{"compound": "UP2S6", "space_group": "P4_2/m", "system": "for T = 300 K", "method": "r²SCAN+rVV10", "upper cut-off frequency enclosing 50% of the integrated spectral thermal conductivity κ(ω) for 100 nm grains [cm^-1]": 35, "upper cut-off frequency enclosing 90% of the integrated spectral thermal conductivity κ(ω) for 100 nm grains [cm^-1]": 131}
{"compound": "AlSbO4", "space_group": "Cmmm", "system": "for T = 600 K", "method": "r2SCAN", "upper cut-off frequency enclosing 50% of the integrated spectral thermal conductivity κ(ω) for 100 nm grains [cm^-1]": 169, "upper cut-off frequency enclosing 90% of the integrated spectral thermal conductivity κ(ω) for 100 nm grains [cm^-1]": 388}
{"compound": "antifluorite K2Se", "system": "for T = 300 K", "method": "r²SCAN+rVV10", "upper cut-off frequency enclosing 50% of the integrated spectral thermal conductivity κ(ω) for 100 nm grains [cm^-1]": 62, "upper cut-off frequency enclosing 90% of the integrated spectral thermal conductivity κ(ω) for 100 nm grains [cm^-1]": 114}
{"compound": "BiSeCl", "space_group": "Pnma", "system": "for T = 300 K", "method": "r²SCAN+rVV10", "upper cut-off frequency enclosing 50% of the integrated spectral thermal conductivity κ(ω) for 100 nm grains [cm^-1]": 36, "upper cut-off frequency enclosing 90% of the integrated spectral thermal conductivity κ(ω) for 100 nm grains [cm^-1]": 125}
{"compound": "MgBe2Te3", "space_group": "Cc", "system": "at 600 K", "method": "r²SCAN+rVV10", "upper cut-off frequency enclosing 50% of the integrated spectral thermal conductivity κ(ω) for 100 nm grains [cm^-1]": 67, "upper cut-off frequency enclosing 90% of the integrated spectral thermal conductivity κ(ω) for 100 nm grains [cm^-1]": 112}
{"compound": "TlCoF3", "space_group": "Pm-3m", "system": "for T = 300 K", "method": "r²SCAN+U", "upper cut-off frequency enclosing 50% of the integrated spectral thermal conductivity κ(ω) for 100 nm grains [cm^-1]": 131, "upper cut-off frequency enclosing 90% of the integrated spectral thermal conductivity κ(ω) for 100 nm grains [cm^-1]": 284}
{"compound": "La3(TeO6)(BO3)", "space_group": "P63", "system": "at 600 K", "method": "r2SCAN", "upper cut-off frequency enclosing 50% of the integrated spectral thermal conductivity κ(ω) for 100 nm grains [cm^-1]": 51, "upper cut-off frequency enclosing 90% of the integrated spectral thermal conductivity κ(ω) for 100 nm grains [cm^-1]": 215}
{"compound": "Ga3AsTeSe2", "space_group": "Cm", "system": "for T = 600 K", "method": "r²SCAN+rVV10", "upper cut-off frequency enclosing 50% of the integrated spectral thermal conductivity κ(ω) for 100 nm grains [cm^-1]": 54, "upper cut-off frequency enclosing 90% of the integrated spectral thermal conductivity κ(ω) for 100 nm grains [cm^-1]": 97}
{"compound": "Sr2PtSnO6", "space_group": "P2_1/c", "system": "for T = 600 K", "method": "r2SCAN", "upper cut-off frequency enclosing 50% of the integrated spectral thermal conductivity κ(ω) for 100 nm grains [cm^-1]": 71, "upper cut-off frequency enclosing 90% of the integrated spectral thermal conductivity κ(ω) for 100 nm grains [cm^-1]": 559}
{"compound": "NaCaAsO4", "space_group": "Pnma", "system": "for T = 600 K", "method": "r2SCAN", "upper cut-off frequency enclosing 50% of the integrated spectral thermal conductivity κ(ω) for 100 nm grains [cm^-1]": 70, "upper cut-off frequency enclosing 90% of the integrated spectral thermal conductivity κ(ω) for 100 nm grains [cm^-1]": 162}
{"compound": "AgAlGeTe4", "space_group": "I-4", "system": "for T = 600 K", "method": "r²SCAN+rVV10", "upper cut-off frequency enclosing 50% of the integrated spectral thermal conductivity κ(ω) for 100 nm grains [cm^-1]": 31, "upper cut-off frequency enclosing 90% of the integrated spectral thermal conductivity κ(ω) for 100 nm grains [cm^-1]": 59}
{"compound": "NaErO2", "space_group": "R-3m", "system": "for T = 300 K", "method": "r2SCAN", "upper cut-off frequency enclosing 50% of the integrated spectral thermal conductivity κ(ω) for 100 nm grains [cm^-1]": 105, "upper cut-off frequency enclosing 90% of the integrated spectral thermal conductivity κ(ω) for 100 nm grains [cm^-1]": 197}
{"compound": "K2EuF6", "space_group": "Immm", "system": "for T = 300 K", "method": "r2SCAN", "upper cut-off frequency enclosing 50% of the integrated spectral thermal conductivity κ(ω) for 100 nm grains [cm^-1]": 57, "upper cut-off frequency enclosing 90% of the integrated spectral thermal conductivity κ(ω) for 100 nm grains [cm^-1]": 165}
{"compound": "Au2Ga2Se3S", "space_group": "C2", "system": "for T = 600 K", "method": "r2SCAN", "upper cut-off frequency enclosing 50% of the integrated spectral thermal conductivity κ(ω) for 100 nm grains [cm^-1]": 23, "upper cut-off frequency enclosing 90% of the integrated spectral thermal conductivity κ(ω) for 100 nm grains [cm^-1]": 110}
{"compound": "Ho2O2S", "space_group": "P-3m1", "system": "at 300 K", "method": "r2SCAN", "upper cut-off frequency enclosing 50% of the integrated spectral thermal conductivity κ(ω) for 100 nm grains [cm^-1]": 93, "upper cut-off frequency enclosing 90% of the integrated spectral thermal conductivity κ(ω) for 100 nm grains [cm^-1]": 185}
{"compound": "Rb2Mn3S4", "space_group": "Ibam", "system": "for T = 300 K", "method": "r²SCAN+rVV10", "upper cut-off frequency enclosing 50% of the integrated spectral thermal conductivity κ(ω) for 100 nm grains [cm^-1]": 53, "upper cut-off frequency enclosing 90% of the integrated spectral thermal conductivity κ(ω) for 100 nm grains [cm^-1]": 137}